Crystal  Symmetry  Theory  Formation energy [eV per atom]
W3S2  I4/mmm  vdW-DF2  -0.02